Calculated properties

At the DFT-r2SCAN level, Ni on Si's site in VSi2 (P6222) (remark: not checked against measurements) shows an E_f − E_f,min for Ni sites, V-rich limit bounded by zero native defect formation energy of 0.00 eV, an E_f − E_f,min for Ni sites, Si-rich limit bounded by zero native defect formation energy of 3.34 eV and a ΔEf relative to the most stable Ni site (midpoint chemical potentials) of 0.71 eV. At the HSE06 ΔSCF on r2SCAN geometries level, an O atom (neighbours Ga at 1.92 Å (which has 4 O), Zn at 1.97 Å (4 O), Zn at 2.01 Å (4 O), In at 2.26 Å (6 O); 2.45 Å from the defect) at an O vacancy holding one H (charge -1; as H on metal; the missing O was bonded to 1 In and 2 Zn; nearest metals Zn at 1.2 Å, In at 1.9 Å, Zn at 2.1 Å, Ga at 3.1 Å and Zn at 3.7 Å) in a-InGaZnO₄ at a low density of 5.53 g/cm³ (remark: not checked against measurements; a learned potential made the glass; metals trap two of the electrons, and in HSE06 such forms are almost never as stable as charge +1; includes a lasting rearrangement of the glass; without the cell's charged background, about 0.2 eV higher per unit of positive charge) shows a ΔEB(O 1s) with respect to the pristine-film O average of -0.32 eV. According to optB88-vdW//rev-vdW-DF2, H2 adsorbed on Ru(0001) precovered with 1.3 dmbd per nm² (1.59 nm² cell, dmbd: 2,3-dimethylbutadiene) (remark: the same calculation in rev-vdW-DF2 missed its lab check on clean surfaces; it may split as it lands; the clean surface's cell may differ in width) has an adsorption energy difference from the bare surface (positive if weaker) of 0.05 eV. According to r2SCAN+rVV10, a freestanding AlN thin film with (11-20) orientation and 10 cation layers derived from the wurtzite structure (P63mc) (with 4 H2O taken up on each face per 27 Å² cell) (remark: not checked against measurements; some molecules are loosely bound and turn easily; sensitive to the arrangement of H) has a magnitude of the vacuum-level step across the film of 0.00 eV and a change in ionization potential relative to the bare film (from the bulk VBM, averaged over both surfaces) of 0.92 eV. At the DFT-r2SCAN level, a free-standing 1.12 nm thick (110) film of Mo (Im-3m) (5 atomic layers, with 7.1 Cl atoms/nm² adsorbed in an ordered layer on the top face, 300 K, current along [001]) (remark: not checked against measurements; the adsorbed atoms are so close that they probably repel and overlap) shows a ballistic conductance per unit width G/W of 12.4 G₀/nm, a ballistic electrical conductance divided by cross-section area of 0.864 ×10¹⁵ S/m², a specific ballistic conductance (G/A) divided by its bulk value of 0.702, a σ/σ_bulk in the constant relaxation time approximation with τ = τ_bulk of 0.524 and a ballistic conductance ratio G/G_clean (same crystallographic direction) of 0.635. At the HSE06 ΔSCF on r2SCAN+rVV10 geometries level, a C atom (bonded to 3 H and Al; one of 2 alike) of intact adsorbed AlMe2Cl on (101)-oriented α-cristobalite SiO₂ with 4.9 × 10¹⁴ surface Si-CH₃ groups/cm² (coverage 0.61 per nm²) (remark: not checked against measurements) shows a C 1s core-level shift (CLS) referenced to C coordinated by 3 H and Al in the free AlMe2Cl molecule of -1.92 eV. According to r2SCAN on HSE06 geometries, Zn on Al's site in alpha-Al2O3 (R-3c) (charge +1, spin 1, about C3 symmetry, nucleus: Zn with 6 O at 1.93 to 2.08 Å, part of the defect, 2.08 Å from the atom with the most spin) has a ⁶⁷Zn electric quadrupole coupling e²qQ/h of 7.71 MHz and a local spin population from Voronoi analysis of 0.204 electrons. According to r2SCAN+rVV10, the reaction Si-O + HF → Si-F + H-O of one molecule with one Si-O bond in amorphous SiO₂ (OH/Si = 1/6, modeled as Si₃₆O₇₅H₆) (at one 1.61 Å bond picked as typical, with the attacked Si bonded to 4 O, and the leaving O to 2 Si at an angle of 156° to the bond, at the transition state) (remark: the glass is a bond-switching model; the attacked bond doesn't fully break) has a Bader charge on Si at the site of attack of 3.27 e, a partial charge (Bader) on the leaving O of -1.56 e, a net atomic charge of the molecule's F from Bader analysis of -0.83 e and a QTAIM charge of the transferred H atom of 0.70 e. According to ωB97X-D3(BJ), the oxidative addition reaction Ru(CO)₃ + Si₂H₆ → Ru(SiH₃)₂(CO)₃ in the gas phase has a net atomic charge of Ru in the product from Hirshfeld population analysis of 0.17 e. According to optB88-vdW//rev-vdW-DF2, the reaction of adsorbed H₂ with adsorbed I to give adsorbed HI and adsorbed H on the Si-terminated (10-12) surface of TaSi₂ (remark: not checked against measurements; the surface itself rearranges) has an energy change of the surface reaction, each species adsorbed on its own of 1.04 eV. According to rev-vdW-DF2//r2SCAN+rVV10, the etch step HBr(g) → Br (on 1 Ti) + H (on 1 O) (HBr splitting its H-Br bond, starting over Ti and O) on hydroxylated anatase TiO₂ (001) surface, 4.7 terminal OH nm⁻² (1.28 nm² cell) (remark: not checked against measurements) has an adsorption energy before reaction (negative if bound) of -0.22 eV and a reaction energy with the separated reactants as the zero of energy of -0.37 eV. At the PBEsol (partly with r2SCAN force constants) + T-matrix and Boltzmann transport level, nitrogen incorporated on the arsenic sublattice in cubic BAs (#216) (neutral, 1e20 defects/cm³) (remark: the same calculation in r2SCAN missed its lab check) shows a κ_lat at 300 K with the defects modeled as pure mass disorder of 225 W/(m·K) and a phonon thermal conductivity at 300 K with defect-induced force-constant changes but no mass difference of 282 W/(m·K).